1. amorphous In-Ga oxide (In:Ga = 2:1), O atom (bonded to 2 In and 1 Ga; 3.40 Å from the defect) at interstitial H (charge -1; as H on metal; nearest metals In at 1.7 Å, Ga at 2.6 Å, In at 2.8 Å, In at 3.0 Å and In at 3.4 Å): r2SCAN meta-GGA (remark: such values missed their lab check; a learned potential made the glass; usually not the lowest form at this charge; includes a lasting rearrangement of the glass) ¹⁷O quadrupolar coupling constant C_Q 5.14 MHz, electric field gradient asymmetry parameter 0.59
2. single magnesium atom on the (100) face of tantalum: DFT (PBEsol) (remark: the same calculation in r2SCAN+rVV10 missed its lab check on barriers) hopping barrier along the easiest diffusion direction 0.475 eV
3. Mo (No. 229), periodically ordered alloy containing 1 Te_Mo per 16 Mo lattice sites, neutral Mo15Te cell of symmetry Pm-3m: r2SCAN meta-GGA average lattice parameter a referred to the host unit cell 3.166 Å
4. Mo3Si (No. 223), B_i migration, under 1 bar each of B2H6 and H2, as if the solution stayed dilute and no compound formed: RPBE + harmonic transition-state theory on rescaled r2SCAN geometries and vibrations (remark: not checked against measurements) log10 P (permeability in atoms/m/s, T = 100 °C) -18.7, log10 P (permeability in atoms/m/s, T = 400 °C) 2.1, log10 P (permeability in atoms/m/s, T = 800 °C) 11.8
5. gas-phase ligand-exchange reaction WH2F4 + SiH4 → WH3F3 + SiH3F: CCSD(T)//ωB97X-D3(BJ) (remark: not checked against measurements; a structure keeps a stray imaginary mode; its basis overbinds saddles with such heavy atoms, so the barrier is probably too low) activation enthalpy ΔH‡ at 298 K for the singlet pathway from isolated reactants 10.4 kJ mol⁻¹
6. OH on a GaAs(100)-(2×2) surface terminated by As-S heterodimers, coverage 0.78 per nm², intact: RPBE-D3//r2SCAN+rVV10 (remark: not checked against measurements; a self-trapped state could be lower; the gap nearly closes, so it's sensitive to the cell and method; a bond of the surface opens) energy of adsorption, negative when adsorption is favorable -2.05 eV
7. α-Al2O3 (R-3c), Ca on Al's site next to interstitial Cu, charge -1, spin 1/2, about C3 symmetry, nucleus: Al with 3 O at 1.78 Å and 1 Cu at 2.14 Å, with the most spin: HSE06 hybrid DFT (remark: this charge is never the stable one; the isotropic part lacks core polarization) ²⁷Al isotropic hyperfine coupling constant 1191 MHz, ²⁷Al anisotropic hyperfine constant b (A∥ = a + 2b) 36.3 MHz
8. MgO (No. 225), Ti-vacancy pair (Ti_Mg–V_Mg), charge +2, spin 1, about C2v symmetry, nucleus: O with 6 Mg at 2.07 to 2.13 Å, 2.96 Å from the atom with the most spin, mean of 2 alike: PBEsol on HSE06 geometries (remark: HSE06, which gave the structure, may spread the hole too far) ¹⁷O hyperfine coupling (A_xx + A_yy + A_zz)/3 -0.26 MHz, electron–nuclear dipolar coupling constant T for ¹⁷O (A∥ = A_iso + 2T) -2.55 MHz, eQV_zz/h at the ¹⁷O nucleus -0.52 MHz, site spin magnetisation (Voronoi-cell integration) 0.033 electrons